| compound | space group | case | theory | ⁷Li principal hyperfine coupling constant of smallest magnitude [MHz] | ⁷Li A-tensor eigenvalue with the second-largest absolute value [MHz] | ⁷Li A-tensor eigenvalue with the largest absolute value [MHz] |
|---|---|---|---|---|---|---|
| wurtzite AlN | P63mc | Li on Al's site next to a vacancy of N, charge 0, spin 1/2, about Cs symmetry, nucleus: Li with 3 N at 1.94 to 1.96 Å, part of the defect, 3.42 Å from the atom with the most spin | HSE | -1.48 | -1.54 | 3.10 |